tetragonal Fe2NiAl (No. 123) was studied in r2SCAN, where its energy of formation equals -0.26 eV per atom. orthorhombic LaMg10Ag2 (No. 69) was studied in r2SCAN, where its energy of formation equals -0.13 eV per atom. Within r2SCAN+rVV10, orthorhombic Hf4Bi3Te (No. 59) is found to have an energy of formation of -0.42 eV per atom. Within r2SCAN, PdAuAl4 (P4/mmm) is found to have an energy of formation of -0.56 eV per atom. Within r2SCAN+rVV10, triclinic C4H10K2O12P4Zn2 (No. 2) is found to have an energy of formation of -1.43 eV per atom. tetragonal Tl4As (No. 125) was studied in r2SCAN+rVV10, where its energy of formation equals 0.01 eV per atom. tetragonal ErGa6 (No. 125) was studied in r2SCAN, where its energy of formation equals -0.33 eV per atom. Within r2SCAN, monoclinic Ba3RhSn3 (No. 12) is found to have an energy of formation of -0.71 eV per atom. Ba2Sr3Ga2 (C2/m) was studied in r2SCAN, where its energy of formation equals -0.25 eV per atom. Within r2SCAN+rVV10, monoclinic AuSbS2 (No. 15) is found to have an energy of formation of -0.18 eV per atom. Within r2SCAN+U, trigonal AcCrMoO6 (No. 149) is found to have an energy of formation of -2.67 eV per atom. Within r2SCAN+rVV10, hexagonal Ho6FeBi2 (No. 189) is found to have an energy of formation of -0.52 eV per atom. monoclinic CuP3O8 (No. 12) was studied in r2SCAN, where its energy of formation equals -1.90 eV per atom. Within r2SCAN+rVV10, trigonal AgV2S4 (No. 156) is found to have an energy of formation of -0.90 eV per atom. Within r2SCAN, Tl2CaF4 (I4/mmm) is found to have an energy of formation of -2.83 eV per atom. Within r2SCAN+U+rVV10, trigonal Fe2SnBr6Cl2 (No. 147) is found to have an energy of formation of -0.73 eV per atom.